DFT results

alpha-quartz O$_{2}$Si, gold atom occupying a silicon lattice site (Au$_\text{Si}$), total magnetic moment 0 μB for q = -1 and 1 μB for q = -2 | HISS (remark: a lower electronic state was found; one vibration describes it poorly; such values missed their lab check) | Huang–Rhys factor for lattice relaxation after the charge-state change -2 → -1, evaluated in charge state -1 110 | effective harmonic phonon energy of the q = -1 potential energy curve in the -1/-2 configuration coordinate diagram 19 meV | Huang–Rhys factor for lattice relaxation after the charge-state change -1 → -2, evaluated in charge state -2 110 | effective harmonic phonon energy of the q = -2 potential energy curve in the -1/-2 configuration coordinate diagram 18 meV | emission linewidth at 0 K for hole capture by the -2 charge state 0.51 eV
monoclinic HfO$_{2}$ (P2$_{1}$/c), phosphorus atom occupying an oxygen lattice site (P$_\text{O}$), 4-fold Hf-coordinated O site, mean distance 2.20 Å, total magnetic moment 0 μB for q = +5 and 1 μB for q = +4, metastable configuration for q = +5 | r²SCAN (remark: it has rearranged away from the named sites; one charge is never the lowest (negative U); an unsure charge correction; one vibration describes it poorly; such values missed their lab check) | Huang–Rhys factor for lattice relaxation after the charge-state change +4 → +5, evaluated in charge state +5 28 | effective harmonic phonon energy of the q = +5 potential energy curve in the +5/+4 configuration coordinate diagram 59 meV | Huang–Rhys factor for lattice relaxation after the charge-state change +5 → +4, evaluated in charge state +4 75 | effective harmonic phonon energy of the q = +4 potential energy curve in the +5/+4 configuration coordinate diagram 30 meV | emission bandwidth at 0 K for electron capture by a center of charge +5 0.39 eV